compound & case & functional & remark & second-moment width √M_2 of the full In, Ga and H ESR hyperfine envelope [mT] & root-mean-square width of the entire electron spin resonance spectrum arising from indium, gallium and hydrogen hyperfine interactions (neglecting the nucleus that broadens it most) [mT] & spin-density participation ratio normalised to a cell of about 170 atoms \\
\hline
amorphous oxide with a metal composition of In:Ga:Zn = 1:3:2 & O vacancy with one H 3.6 Å away (charge 0; as H on metal; the missing O was bonded to 1 Ga and 3 Zn; the metals nearest to the vacant site are Zn at 1.4 Å, Ga at 1.8 Å, Ga at 3.2 Å, Zn at 3.4 Å and Ga at 3.6 Å) & LAK on r²SCAN geometries & not checked against measurements; a learned potential made the glass; this form is never the stable one in HSE06 & 63.6 & 3.8 & 0.039 \\